Simulation summary

DFT (r2SCAN) predicts that BaVReO7 in P2_1, monoclinic has a volumetric mass density of 4.93 g/cm^3, a decomposition energy (negative if stable) of 19 meV per atom and an atomisation energy per atom of 5.89 eV atom⁻¹. r2SCAN+rVV10 gives B2AsP in Pmc2_1, orthorhombic a volumetric mass density of 4.21 g/cm^3, a decomposition energy (negative if stable) of 28 meV per atom and an atomisation energy per atom of 5.08 eV atom⁻¹. DFT (r2SCAN) predicts that Mn6Fe12Si18H in Pm, monoclinic (non-spin-polarized) has a volumetric mass density of 6.71 g/cm^3, an atomisation energy per atom of 4.56 eV atom⁻¹ and a density of states at the Fermi energy of 0.529 per eV per atom. r2SCAN+U predicts that Sm2AlCrO6 in P2_1/c, monoclinic has a volumetric mass density of 7.24 g/cm^3 and a decomposition energy (negative if stable) of 5 meV per atom. r2SCAN+rVV10 predicts that Cs2MgTe2 in P4_2/mnm, tetragonal has a volumetric mass density of 3.30 g/cm^3, a decomposition energy (negative if stable) of 260 meV per atom and an atomisation energy per atom of 2.71 eV atom⁻¹. DFT (r2SCAN) predicts that Zr3Si2C2 in P6_3/mmc, hexagonal has a volumetric mass density of 5.27 g/cm^3, a decomposition energy (negative if stable) of 215 meV per atom, an atomisation energy per atom of 6.62 eV atom⁻¹ and a density of states at the Fermi energy of 0.22 per eV per atom. DFT (r2SCAN) gives Sc2Zr3Pb2B8 in P-6m2, hexagonal a volumetric mass density of 7.18 g/cm^3, an atomisation energy per atom of 6.19 eV atom⁻¹ and a density of states at the Fermi energy of 0.236 per eV per atom. DFT (r2SCAN) gives Cr3Te4 in I-43m a volumetric mass density of 6.16 g/cm^3, a decomposition energy (negative if stable) of 59 meV per atom, an atomisation energy per atom of 3.19 eV atom⁻¹ and a density of states at the Fermi energy of 0.26 per eV per atom. r2SCAN+rVV10 gives LiGaTe2 in Pna21 a volumetric mass density of 4.66 g/cm^3, a decomposition energy (negative if stable) of -15 meV per atom and an atomisation energy per atom of 3.13 eV atom⁻¹. r2SCAN+U predicts that Cu2Ti5O11 in C2/m, monoclinic has a volumetric mass density of 3.94 g/cm^3 and a decomposition energy (negative if stable) of 68 meV per atom. DFT (r2SCAN) gives ZrVSi in I4/mmm a volumetric mass density of 5.73 g/cm^3, a decomposition energy (negative if stable) of 13 meV per atom, an atomisation energy per atom of 5.81 eV atom⁻¹ and a density of states at the Fermi energy of 0.42 per eV per atom. DFT (r2SCAN) gives NiGeP in P2_1/c, monoclinic a volumetric mass density of 6.23 g/cm^3, a decomposition energy (negative if stable) of 47 meV per atom, an atomisation energy per atom of 4.25 eV atom⁻¹ and a density of states at the Fermi energy of 0.13 per eV per atom. DFT (r2SCAN) predicts that Sn2(AsO4)(PO4)(OH)2·2H2O in P1, triclinic has a volumetric mass density of 3.98 g/cm^3, a decomposition energy (negative if stable) of 31 meV per atom and an atomisation energy per atom of 4.28 eV atom⁻¹. r2SCAN+rVV10 gives Sc2Ta2W3Re2 in I4mm, tetragonal a volumetric mass density of 15.11 g/cm^3, a decomposition energy (negative if stable) of 247 meV per atom, an atomisation energy per atom of 7.34 eV atom⁻¹ and a density of states at the Fermi energy of 1.00 per eV per atom. DFT (r2SCAN) predicts that Ti2TcFe in R-3m, rhombohedral has a volumetric mass density of 7.36 g/cm^3, a decomposition energy (negative if stable) of 11 meV per atom, an atomisation energy per atom of 5.44 eV atom⁻¹ and a density of states at the Fermi energy of 0.60 per eV per atom. r2SCAN+rVV10 predicts that Zn26SnTe27 in P3m1, trigonal has a volumetric mass density of 5.65 g/cm^3, a decomposition energy (negative if stable) of 27 meV per atom and an atomisation energy per atom of 2.60 eV atom⁻¹.